formula, space group, system, theory, substitution energy [eV]
NaCoNi2O6, C2/m, "Cl_O (site 1 of 2), 1 in 30", hybrid DFT (HSE06), 0.7
Sc2InSe, R-3m, "Ge_In, 1 in 7", DFT (r2SCAN), -0.7